compound & space group & system & method & lowest zone-centre optic mode frequency (negative when imaginary) [1/cm] \\
\hline
tungsten niobium carbide WNbC$_2$ & Pmm2 & on the lattice of WMoC2 & PBEsol & 186.5 \\
hafnium molybdenum nitride Hf$_2$MoN$_3$ & Immm & - & r2SCAN & -104.0 \\
Ti4InSiN2 & P-6m2 & - & PET-OMat-S (machine-learned potential) & 77.01 \\
nickel tin arsenide Ni$_6$SnAs & P4/mmm & - & PET-OMat-S (machine-learned potential) & 109.9 \\